{"compound": "Nb4C2BiAs", "space_group": "P-6m2", "method": "r2SCAN meta-GGA", "resistivity–mean free path product along the worst axis [×10⁻¹⁶ Ω m²]": 15.8}